First-principles data

r²SCAN predicts that ordered InAs0.5Sb0.5 in Pmc2_1, orthorhombic has an a of 4.465 Å, a unit-cell edge length b of 7.743 Å, a unit-cell edge length c of 7.354 Å, a crystallographic density Dx of 5.568 g/cm³ and a mean NN distance of 2.698 Å.
PBEsol+D3(BJ) predicts that HgAsP in R3m (remark: doubtful: it includes the strain energy of another functional's geometry) has a heat of formation of 0.15 eV atom⁻¹.
r²SCAN predicts that Ag2Cu3In in C2, monoclinic (same cell size and shape as Ag2Au3In) has a density of states N(E) averaged over approximately EF ± 0.2 eV of 0.321 states/eV per atom.
r2SCAN+rVV10 predicts that S4Sn2Te2Zr in P-3m1, trigonal (under uniaxial strain of -2.25% in the [11-20] direction, other dimensions fixed) has a density of states N(E) averaged over approximately EF ± 0.2 eV of 0.267 states/eV per atom, a strain energy per atom of 3.916 meV per atom and a uniaxial tensile stress (negative in compression) of -2.248 GPa.
PET-OMat-S (machine-learned potential) gives Sn8Ge7Si in P3m1 an atomic volume of 29.9 A^3/atom.
MACE-MPA-0 (machine-learned potential) predicts that Mo7Nb in P4/mmm, tetragonal (10 GPa) has an atomic volume of 15.5 A^3/atom.
PBE0 gives AlMgSbTe4 in I-4, tetragonal a calculated energy band gap of 1.20 eV.
r²SCAN predicts that Al2La3O9Ti in P-3m1, trigonal (3 GPa) has a volumetric strain of -1.356 %.
PBEsol predicts that silver gallium telluride in Amm2, orthorhombic (under uniaxial strain of -2.4% in the [010] direction) has a density of states N(E) averaged over approximately EF ± 0.4 eV of 0.260 states/eV per atom, a strain energy per atom of 1.796 meV per atom and a uniaxial tensile stress (negative in compression) of -0.814 GPa.
rev-vdW-DF2 gives Fe2NbNi5 in I4/mmm, tetragonal (same cell size and shape as CrFe2Ni5) a magnetic moment of 0.74 Bohr magnetons per atom.
PBEsol+D3(BJ) predicts that CClN in Pmmn has a calculated energy band gap of 6.09 eV.
r²SCAN gives Fe5MnPd2 in Pmmm, orthorhombic ((001) plane strained biaxially by +1%) a density of states N(E) averaged over approximately EF ± 0.2 eV of 0.610 states/eV per atom, a spin polarization near the Fermi level of -54.39 %, a maximum spin magnetic moment on a single atom of 3.855 Bohr magnetons, a strain energy per atom of 1.092 meV per atom and a half-trace of the in-plane stress tensor (compression negative) of 1.172 GPa.
PET-OMAD-S (machine-learned potential) predicts that In2GaAl2N5 in I-4m2 has a K0 of 164 GPa.
r2SCAN-L predicts that B2 RuTa in Pm-3m, cubic (3 GPa) has a density of states N(E) averaged over approximately EF ± 0.2 eV of 1.583 states/eV per atom and a mean Fermi velocity ⟨vF⟩ of 3.346 10⁵ m/s.
r2SCAN+D3(BJ) predicts that S4Te2Zr3 in P3m1, trigonal (1.5 GPa) has an a of 3.732 Å, a unit-cell edge length c of 18.09 Å, a crystallographic density Dx of 4.999 g/cm³, a mean NN distance of 2.626 Å, a minimum first-shell distance around S of 2.529 Å and a longest S bond length in the first coordination shell of 2.578 Å.
r2SCAN+D4 gives C2H4N2S2 in P2_1/c, monoclinic (3 GPa) (remark: doubtful) a directional harmonic mean hole mass ⟨1/mh*⟩⁻¹ of 2.417 m0.